Calculated properties

amorphous oxide of In and Ga in the atomic ratio 1:5, In atom (bonded to 5 O; 3.12 Å from the defect) at interstitial H (charge -1; as a hydroxyl; nearest metals Ga at 2.6 Å, Ga at 2.7 Å, Ga at 2.8 Å, Ga at 2.9 Å and Ga at 3.0 Å) by LAK on r²SCAN geometries (remark: such values missed their lab check, which had only other elements; a learned potential made the glass; metals trap two of the electrons, and in HSE06 such forms are almost never as stable as charge +1; includes a lasting rearrangement of the glass) -> ¹¹⁵In nuclear quadrupole coupling constant (C_Q) -149 MHz
zinc-blende boron monoarsenide, Mn substituting for B (Mn_B), in its lowest form at each charge by DFT-HSE06 (remark: not checked against measurements) -> CTL (+1/0) referenced to the valence band edge, cell volume changed hydrostatically by -1.5% 0.034 eV, CTL (+1/0) referenced to the valence band edge, cell volume changed hydrostatically by +1.5% 0.022 eV, charge transition level ε(+1/0) relative to the VBM at -2% biaxial strain in the (001) plane, most favorable defect orientation 0.041 eV, ε(+1/0) − E_VBM for the lowest-energy orientation under [110] uniaxial stress at +1% strain 0.002 eV